Sn3Si3C4Ge2 [P3m1], at 3 GPa
functional: r2SCAN+rVV10
volume change: -3.134 %

ordered Zr₀.₂Ti₀.₈Se₂ [P3̄m1], at a pressure of 4 GPa
functional: r2SCAN+D3(BJ)
volume change: -8.477 %

CaRuC [P4/nmm], at a pressure of 4.5 GPa
functional: r²SCAN
volume change: -7.496 %

rhombohedral BN, at a pressure of 3 GPa
functional: r2SCAN+rVV10
volume change: -6.031 %

Cd₅S₃SeTe [R3m], at a pressure of 8 GPa
functional: r²SCAN
volume change: -8.516 %

C₁₇H₁₃F₃O₅S [P1̄], at a pressure of 1 GPa
functional: rVV10
volume change: -6.026 %

Ge₅SnS₅Se [P3m1], at a pressure of 3 GPa
functional: PBEsol
volume change: -4.788 %

In₅GaSb₆ [P3m1], at a pressure of 8 GPa
functional: r²SCAN
volume change: -12.46 %

EuCu₂Si₂ [I4/mmm], at a pressure of 8 GPa
functional: PBEsol
volume change: -6.167 %

InSbSeTe₂ [R3m], at a pressure of 6 GPa
functional: r2SCAN+D3(BJ)
volume change: -11.74 %

SrAu₅Zn [I4̄m2], at a pressure of 5 GPa
functional: r²SCAN
volume change: -4.170 %

Cu2Ag7 [P-31m], at 6 GPa
functional: r²SCAN
volume change: -4.637 %

C₁₆H₆Cl₂N₄ [P2₁/c], at a pressure of 1 GPa
functional: r2SCAN+D3(BJ)
volume change: -6.256 %

C4H8I4Sn [P-421c], at 1.5 GPa
functional: r2SCAN+D3(BJ)
volume change: -9.500 %

Hf₆CoGa₂ [P6̄2m], at a pressure of 8 GPa
functional: r²SCAN
volume change: -5.442 %

Co₆Al [R3̄], at a pressure of 6 GPa
functional: r²SCAN
volume change: -3.047 %

Mn2IrCo2PdGa2 [P-4m2], at 8 GPa
functional: r²SCAN
volume change: -4.026 %

PbNbNO₂ [P4/mmm], at a pressure of 12 GPa
functional: r²SCAN
volume change: -5.113 %

SiTe₂ [I4/mcm], at a pressure of 3 GPa
functional: r²SCAN
volume change: -5.793 %

ordered Ta₀.₂Nb₀.₈N [R3̄m], at a pressure of 4.5 GPa
functional: r²SCAN
volume change: -1.339 %

W₃ZrS₇Te [P3m1], at a pressure of 1 GPa
functional: r2SCAN+D3(BJ)
volume change: -2.116 %

TlLi2BiCl6 [R-3], at 2 GPa
functional: HSE06
volume change: -9.526 %

TaVPd [P4mm], at a pressure of 1.5 GPa
functional: r²SCAN
volume change: -0.729 %

Pb₇SiC₄ [P3m1], at a pressure of 4 GPa
functional: r2SCAN+rVV10
volume change: -7.418 %